Calculated properties

amorphous SiO2 with 4.1 OH/nm², reaction Ru(tmm)(CO)3 → Ru(tmm)(CO)2* + CO (Ru(tmm)(CO)3 = tricarbonyl(trimethylenemethane)ruthenium) at a full inhibitor layer of CF3COOH (bound by CF3COOH + OH* → C2O2F3* + H2O; 3.4 per nm²), 1.45 nm² cell / HSE06-D3(BJ)//r2SCAN+rVV10 (remark: not checked against measurements; one patch of a glass that a learned potential made; the slab has a lower form) / ΔE, separated reactants → adsorbed products: 1.67 eV
amorphous Si3N4 film surface with NH2 and NH site densities of 4.3 and 4.3 nm⁻², respectively, reaction N-H* + HfCl4 → N-HfCl3* + HCl at a full inhibitor layer of pivalic acid (bound by tBuCOOH + NH2* → C5H9O2* + NH3; 3.4 per nm²), less one molecule per cell,, 1.16 nm² cell / rev-vdW-DF2//r2SCAN+rVV10 (remark: not checked against measurements; its edge-sharing tetrahedra may be unusually reactive; one patch of a glass that a learned potential made; the slab has a lower form) / ΔE, separated reactants → separated products: 0.64 eV
the reaction AlH3Cl* → AlH3* + Cl* on Al-terminated θ-CuAl2(001) / optB88-vdW//rev-vdW-DF2 (remark: this method puts whole depositions too far uphill) / surface reaction energy ΔE, each adsorbate in its own cell: 0.07 eV
conversion of surface-bound Al(CH3)3Cl and RuCl(CO)3 into surface-bound Ru(CH3)Cl(CO)3 and Al(CH3)2Cl on Ru(0001) / rev-vdW-DF2 (remark: this method puts whole depositions too far uphill; a bond is so stretched that an adsorbate may be little more than its pieces) / surface reaction energy ΔE, each adsorbate in its own cell: 0.96 eV
AlHBr2* → AlHBr* + Br* on the Al-terminated Al3Ti(110) surface / rev-vdW-DF2 (remark: this method puts whole depositions too far uphill) / surface reaction energy ΔE, each adsorbate in its own cell: 0.29 eV
amorphous Al2O3, reaction Al-O + CH3OH → Al-OCH3 + H-O of one molecule with one Al-O bond, at one 1.73 Å bond picked for a low transition state, with the attacked Al bonded to 4 O, and the leaving O to 3 Al at angles of 127° and 134° to the bond / r2SCAN on r2SCAN+rVV10 geometries (remark: the same calculation in r2SCAN+rVV10 missed its lab check on reaction energies; a learned potential made the glass; other bonds change too; the search is unsure in glasses with a metal; the attacked bond doesn't fully break; includes a lasting rearrangement of the glass) / energy change on reaction, starting from the free gas and the gas-free glass (negative when favoured): 1.17 eV
bare TiN(100), reaction MeSH → SMe* + H* (by S-H scission, with the H going to the surface's N; MeSH = methanethiol), 1.16 nm² cell / RPBE//r2SCAN+rVV10 (remark: not checked against measurements) / ΔE, separated reactants → adsorbed products: 0.10 eV
bare Mo(110), reaction MoOCl4 → MoOCl3* + Cl* at a full inhibitor layer of pyridine (bound by pyridine → C5H4N* + ½ H2; 4.6 per nm²), less one molecule per cell,, 1.54 nm² cell / rev-vdW-DF2//r2SCAN+rVV10 (remark: not checked against measurements; the inhibitors move aside, over an unknown barrier) / ΔE, separated reactants → adsorbed products: -3.25 eV
the reaction TaF5* + AlI2* → TaF4* + AlFI2* on Al-terminated Al3Ta(110) / optB88-vdW//rev-vdW-DF2 (remark: this method puts whole depositions too far uphill) / surface reaction energy ΔE, each adsorbate in its own cell: -0.77 eV
PO* dissociation to O* and P* on the Ir(111) surface / r2SCAN+rVV10//rev-vdW-DF2 (remark: not checked against measurements) / surface reaction energy ΔE, each adsorbate in its own cell: 0.31 eV
dissociation of MoO(NH)Cl3* into MoOCl3* and NH* on Mo/N-terminated β-Mo2N(001) / r2SCAN+rVV10//rev-vdW-DF2 (remark: this method puts whole depositions too far uphill) / surface reaction energy ΔE, each adsorbate in its own cell: -0.61 eV
a-SiCN:H (39 at.% H, Si36N22C28H54), reaction Si-C + HF → Si-F + H-C of one molecule with one Si-C bond, at one 1.89 Å bond picked for a low product, with the attacked Si bonded to 1 H, 1 N and 2 C, and the leaving C to 1 H and 3 Si at angles of 90°, 110° and 146° to the bond / PBE0-D3(BJ) on r2SCAN+rVV10 geometries (remark: the same calculation in r2SCAN+rVV10 missed its lab check on reaction energies; the glass is a bond-switching model) / energy change on reaction, starting from the free gas and the gas-free glass (negative when favoured): -2.48 eV
Si(001)-(2×1), bare except at the reaction site, reaction CH(CH3)2* → H* + C3H6(g) (β-hydride elimination; the group's β H atom goes to a surface Si atom that is two bonds from its site) at the two atoms of one dimer (Si-CH(CH3)2 and Si-H), 2.36 nm² cell / rev-vdW-DF2//r2SCAN+rVV10 (remark: not checked against measurements; a state with two lone dangling bonds may have a lower, spin-polarized form) / reaction energy to the separated products: 1.89 eV / surface reaction energy excluding product desorption: 1.02 eV / desorption energy of the gaseous product: 0.88 eV
the reaction N2H4* + Cl* → NH2NH* + HCl* on Rh(111) / rev-vdW-DF2 (remark: not checked against measurements) / surface reaction energy ΔE, each adsorbate in its own cell: 1.12 eV
hexagonal wurtzite ZnO(0001) surface hydroxylated with 5.6 bridge-bonded OH per nm², reaction O-H* + GaMe3 → O-GaMe2* + CH4 (first ligand exchange), 1.08 nm² cell / RPBE//r2SCAN+rVV10 (remark: not checked against measurements; the polar slab has an unscreened field) / energy of reaction between isolated reactants and isolated products: -1.36 eV / E_rxn with the gaseous product still adsorbed, relative to the separated reactants: -0.86 eV / desorption energy of the gaseous product: -0.50 eV
formation of C2H6* and Al* from Al(C2H5)* and H* on the Al-terminated RuAl (100) facet / rev-vdW-DF2 (remark: this method puts whole depositions too far uphill) / surface reaction energy ΔE, each adsorbate in its own cell: -0.28 eV